DFT results

Q: What does HISS give for As on Si's site next to a vacancy of Si in 4H-SiC in P63mc (on the quasi-cubic site of Si and the quasi-cubic site of Si, net spin 2 μB at charge -1 and 1 μB at charge -2) (remark: the spin is unsure; such barriers missed their lab check, and real ones can be far lower)?
A: The electron capture barrier from Marcus theory (initial charge state -1) is 0.18 eV.

Q: What does DFT-r2SCAN give for an antimony atom occupying a lanthanum lattice site in A-La2O3 (total magnetization (μB): 0 for q = +2, 1 for q = +1, metastable minimum for q = +2) (remark: one charge is never the lowest (negative U); such barriers missed their lab check, and real ones can be far lower)?
A: The electron capture barrier from Marcus theory (initial charge state +2) is 0.77 eV.

Task: estimate the DFT-HSE06 result for a zinc atom occupying a titanium lattice site in rutile (TiO2) (net spin moment: 1 μB for charge -1, 0 μB for charge -2) (remark: one charge is never the lowest (negative U); depends on the cell's size; from an extrapolated curve; such barriers missed their lab check, and real ones can be far lower).
Answer: electron capture barrier from Marcus theory (initial charge state -1) 0.53 eV

Task: estimate the DFT-r2SCAN result for Ca on Ga's site next to a vacancy of Ga in wurtzite GaN in P63mc (net spin 1 μB at charge -1 and 2 μB at charge -2, in a metastable form at charge -2) (remark: one charge is never the lowest (negative U); the pair isn't bound at some charges; one charge would lose its carrier to a band; from an extrapolated curve; such barriers missed their lab check, and real ones can be far lower).
Answer: electron capture barrier from Marcus theory (initial charge state -1) 0.28 eV, height of the crossing point above the initial-state minimum in the configuration coordinate diagram, hole capture at q = -2 1.17 eV and non-radiative hole-capture barrier by Marcus theory, starting from charge state -2 0.63 eV

Task: estimate the DD-r²SCAN result for an interstitial hydrogen atom in zinc-blende GaP in F-43m (total magnetization (μB): 0 for q = +1, 1 for q = 0, metastable minimum for q = +1) (remark: one charge is never the lowest (negative U); such barriers missed their lab check, and real ones can be far lower).
Answer: electron capture barrier from Marcus theory (initial charge state +1) 0.41 eV, height of the crossing point above the initial-state minimum in the configuration coordinate diagram, hole capture at q = 0 0.72 eV and non-radiative hole-capture barrier by Marcus theory, starting from charge state 0 0.37 eV

Q: What does HISS give for a silicon interstitial next to substitutional bismuth in diamond cubic Si (net spin moment: 0 μB for charge +3, 1 μB for charge +2) (remark: one charge is never the lowest (negative U); the pair isn't bound at some charges; the carrier changes its orbital on the way; such barriers missed their lab check, and real ones can be far lower)?
A: The electron capture barrier from Marcus theory (initial charge state +3) is 0.34 eV, the height of the crossing point above the initial-state minimum in the configuration coordinate diagram, hole capture at q = +2 is 0.00 eV and the non-radiative hole-capture barrier by Marcus theory, starting from charge state +2 is 0.02 eV.

Q: What does DFT-r2SCAN give for a carbon atom occupying an oxygen lattice site in monoclinic ZrO2 (4-fold Zr-coordinated O site, mean distance 2.21 Å, total magnetic moment 1 μB for q = -1 and 0 μB for q = -2) (remark: one charge is never the lowest (negative U); the host also self-traps holes; such barriers missed their lab check, and real ones can be far lower)?
A: The non-radiative hole-capture barrier by Marcus theory, starting from charge state -2 is 0.45 eV.

Task: estimate the DD-r²SCAN result for an oxygen interstitial in beta-Ga2O3 (net spin moment: 1 μB for charge +1, 0 μB for charge 0) (remark: the host also self-traps holes; such barriers missed their lab check, and real ones can be far lower).
Answer: non-radiative hole-capture barrier by Marcus theory, starting from charge state 0 0.02 eV